Calculated properties

We ran PBEsol ΔSCF on r²SCAN+rVV10 geometries on a surface Co atom (bonded to 9 Co, and to Mo of the adsorbate; 0.2 Å below the adsorbate-free surface's top heavy atom) beside the adsorbed product of the step MoCl4* → MoCl3* + Cl* (earlier: MoCl5 dissociates at its bond to Cl) on clean Co(0001) surface (adsorbed at an areal density of 1.19/nm²) (remark: its lab check passed, but had no case like this; the product may have lower forms; about the mean of a spin-split line) and found that its cobalt 2p3/2 core-electron binding energy shift (ΔCEBE) from the same level in the substrate is 0.29 eV.

We ran RPBE ΔSCF on r²SCAN+rVV10 geometries on a surface Co atom (bonded to 7 Si, and to Hf of the adsorbate; 0.6 Å below the adsorbate-free surface's top heavy atom; one of 3 alike) beside intact adsorbed Hf(NEtMe)4 on (111)-oriented CoSi2 with a bare surface ending in the atomic planes Si, Co, Si (adsorbed at an areal density of 0.91/nm²) (remark: its lab check passed, but had no case like this) and found that its cobalt 2p3/2 core-electron binding energy shift (ΔCEBE) from the same level in the substrate is -0.17 eV.